According to r2SCAN, orthorhombic ordered LaAl1.5Ga0.5 [Pmm2, No. 25] (remark: doubtful) has an electronic density of states near the Fermi level (within about 0.2 eV) of 0.553 states/eV per atom.

According to PET-OMat-S (machine-learned potential), tetragonal NiAgIn4 [P4/mmm, No. 123] has a mean atomic volume of 22.5 A^3/atom.

According to r2SCAN, triclinic Cu2GaAlSeS3 [P1, No. 1] has an enthalpy of formation of -0.81 eV atom⁻¹.

According to PBEsol, orthorhombic Mg3SSe2 [Immm, No. 71] ((001) plane strained biaxially by +2%) has a mean atomic volume of 19.8 A^3/atom.

According to HSE06+D3(BJ), SnSTe [P63mc] (+1% uniaxial strain along [1-100]) has a lowest optical phonon frequency at Γ (imaginary shown as negative) of 31.47 cm-1.

According to PBEsol, rhombohedral Mg2HfTiO6 [R3, No. 146] (ε_[0001] = +1.5%, uniaxial) has a lowest optical phonon frequency at Γ (imaginary shown as negative) of 184.5 cm-1, an average electronic part of the relative permittivity of 4.720, a directionally averaged long-wavelength refractive index of 2.172 and a birefringence (ne − no) of -0.040.

At the r2SCAN level, tetragonal CaSc2Se4 [I422, No. 97] shows an electron effective mass m* of 1.03 m0.

At the SevenNet-l3i5 (machine-learned potential) level, orthorhombic Ba2HfTiRh2P4 [C222, No. 21] shows a mean atomic volume of 21.8 A^3/atom.